Computed values

When RaMn$_{2}$Sb$_{2}$ (P$\bar{3}$m1, #164) is calculated with DFT-r2SCAN, the magnetization M is 0.00 μB per atom.
We ran HSE06, with r2SCAN's spin-orbit correction on kesterite Ag$_{2}$ZnSnTe$_{4}$ (light: sun, lifetime: 1, gap: HSE06, bands: hse06) and found that its computed absorber band gap in the cell is 0.72 eV.
We ran DFT-r2SCAN on a (21$\bar{3}$0) slab of ScNi$_{5}$ (P6/mmm, #191) and found that its E$_{vac}$ − E$_{F}$ is 4.06 eV.
We ran DFT-r2SCAN on CaTi$_{2}$SnO$_{6}$ (Pmc2$_{1}$, #26) and found that its volume per atom is 11.9 Å3/atom.
We ran diffusion Monte Carlo on cohesion (with LDA's fixed nodes, against r2SCAN+rVV10) on Rb$_{2}$Sb$_{4}$S$_{7}$ (P$\bar{1}$, #2) and found that its DMC correction to the cohesive energy is -0.18 eV/atom.
We ran DFT-r2SCAN on K$_{2}$Zn$_{3}$F$_{8}$ (C2/m, #12) and found that its compression modulus is 50 GPa.
When alpha-Al2O3 (R-3c) is calculated with DFT-r2SCAN, the modulus of rigidity (G) is 164.9 GPa and the Young's modulus E is 407 GPa. In experiments on Al2O3 (R-3c), the shear modulus is 162 GPa (α (corundum), ceramic, 99.9% pure) and the Young's modulus is 390 GPa (99% Al2O3 ceramic).
We ran r2SCAN, Reuss's bound at 300 K on KLiTe (P4/nmm, #129) and found that its r2SCAN Reuss-averaged bulk modulus at 300 K is 18.6 GPa.
When Ruddlesden-Popper Ca$_{3}$Ti$_{2}$O$_{7}$ is calculated with an optimally tuned hybrid (PBE-based), the computed direct–fundamental bandgap difference (optimally tuned hybrid functional) is 0.05 eV, the tuned short-range Hartree–Fock exchange fraction is 25.6 % and the spread of the WF selected for tuning is 1.18 Å².
We ran r2SCANh on ordered Sr$_{0.25}$Ca$_{0.75}$O (Pm$\bar{3}$m, #221) and found that its computed band-gap energy is 4.78 eV.
We ran r2SCAN+rVV10 on actinium nitride (AcN) (P6$_{3}$mc, #186) and found that its structural energy difference, rocksalt (RS) minus this structure is -29 meV atom⁻¹.
When the (021) surface of Ni3B (Pnma) (no spin) is calculated with DFT-r2SCAN, the E$_{vac}$ − E$_{F}$ is 4.97 eV.
When chalcopyrite-type CuPN$_{2}$ is calculated with the RPA on formation and cohesion (on r2SCAN's orbitals), the random-phase-approximation (RPA) formation energy is -0.21 eV/atom and the E$_{coh}$ (RPA) is 4.24 eV/atom.
When Sc$_{5}$As$_{4}$Te (R$\bar{3}$m, #166) is calculated with DFT-r2SCAN, the gravimetric H$_{2}$ uptake in the first step is 0.15 %.
We ran DFT-r2SCAN on the (112) surface of Sc3RuC4 (Immm) and found that its E$_{surf}$ is 1.69 J/m².
We ran r2SCAN with spin-orbit coupling, self-consistent on rhombohedral FeF3 (R-3c) and found that its MCA constant K from self-consistent r2SCAN calculations is -0.03 MJ/m³ and its magnetocrystalline anisotropy energy per magnetic site in r2SCAN with self-consistent spin-orbit coupling is -0.009 meV.
When Sc$_{2}$Sb (P4/nmm, #129) is calculated with derived from VASP (r2SCAN) and from the RPA on formation and cohesion (on r2SCAN's orbitals), the ΔE$_{f}$(RPA) − ΔE$_{f}$(DFT) is 0.045 eV/atom.
When LiSnS2 (R-3m) is calculated with r2SCAN+rVV10, the compression modulus is 54 GPa.
We ran DFT-HSE06 on Mg$_{2}$Cr$_{3}$TiS$_{8}$ (R$\bar{3}$m, #166) and found that its computed minimum vertical gap between the valence and conduction bands is 1.61 eV.
We ran DFT-r2SCAN on a (010) slab of arsenopyrite-type RuSbTe and found that its E$_{surf}$ is 1.01 J/m².
We ran r2SCAN with the coupling to phonons on ThTc$_{2}$Si$_{2}$ (I4/mmm, #139) and found that its electronic specific heat coefficient γ calculated with r2SCAN is 19.15 mJ/(mol K²).
When Fe$_{5}$Co$_{6}$Si (Immm, #71) (u: 5.6, double counting: fixed, bands: pbesol, kelvin: 600) is calculated with PBEsol+DMFT at 600 K with U = 5.6 eV and a fixed double counting, the magnetic-ion character at the poorer band edge in DMFT, set to 0 if gapless or if a wide band determines the gap is 0.00 %.
When lithium hexahydridoplatinate(IV) (Li$_{2}$PtH$_{6}$) (Fm$\bar{3}$m, #225) is calculated with DFT-r2SCAN, the energy cost of H$_{2}$ loss is 0.40 eV per molecule and the relative mass loss Δm/m$_{0}$ for the first H$_{2}$ release step is 0.94 %.
When Pb$_{3}$TiO$_{5}$ (P2$_{1}$, #4) is calculated with G0W0 with spin-orbit coupling, the computed band-gap energy is 3.76 eV.